Calculated properties

PBEsol ΔSCF on r2SCAN+rVV10 geometries gives a C atom (bonded to H, O and 2 C) of intact adsorbed iPrOH on a-Al2O3 (7.2 F/nm²) (coverage = 0.90/nm2) (remark: its lab check passed, but had no case like this; one small patch, and a learned potential made the glass; the surface is metastable, as it has a lower form) a BE(C 1s) relative to E_vac of the surface prior to adsorption (single-line experimental calibration) of 293.41 eV.
RPBE ΔSCF on r2SCAN+rVV10 geometries predicts that a C atom (bonded to 3 H and Hf, and to 2 Mo of the surface) of intact adsorbed HfCp2Me2 on clean Mo(110) surface (coverage = 0.89/nm2) (remark: its lab check passed, but had no case like this; partly dissociated, with a bond stretched by over 18%; at best metastable, as a reacted form is lower) has a C 1s binding energy (referenced to the Fermi level, calibrated to one measured line) of 284.54 eV.
HSE06 ΔSCF on r2SCAN+rVV10 geometries gives a C atom (in C5HF6O2; bonded to O and 2 C; one of 2 alike) of reacted hexafluoroacetylacetone (enol) (split into C5HF6O2 (on Si) and H (on O)) on surface of dried amorphous SiO2, with exposed Si atoms under strain and 1.4 free OH per square nanometre (coverage = 0.69/nm2) (remark: its lab check passed, but had no case like this; one small patch, and a learned potential made the glass; the surface is metastable, as it has a lower form; other products may be lower) a BE(C 1s) relative to E_vac of the surface prior to adsorption (single-line experimental calibration) of 294.08 eV.
r2SCAN ΔSCF on r2SCAN+rVV10 geometries gives a C atom (in C5H3F6O2; bonded to H and 2 C) of reacted hexafluoroacetylacetone (enol) (turned into C5H3F6O2 (with H from the slab, on Si)) on Si(111) surface with each outermost Si atom capped by one H atom (coverage = 0.87/nm2) (remark: its lab check passed, but had no case like this; other products may be lower) a BE(C 1s) relative to E_vac of the surface prior to adsorption (single-line experimental calibration) of 289.42 eV.